DFT results

r2SCAN meta-GGA predicts that a random alloy of Cu2Zn0.75Mn0.25SiSe4 (Pmn21) has an alloy mixing energy E_mix of 0.4 meV atom⁻¹, an interaction parameter Ω of 0.015 eV per shared site, a net spin magnetic moment per atom of 0.00 Bohr magnetons per atom, a D_calc of 5.21 g/cm³ and a (V − V_Vegard)/V_Vegard of 0.0 %.
r2SCAN meta-GGA predicts that a random alloy of Sr2Cu0.5Pd0.5O3 (Immm) has an alloy mixing energy E_mix of -3.7 meV atom⁻¹, an interaction parameter Ω of -0.089 eV per shared site, a net spin magnetic moment per atom of 0.00 Bohr magnetons per atom, a D_calc of 5.78 g/cm³ and a (V − V_Vegard)/V_Vegard of 0.0 %.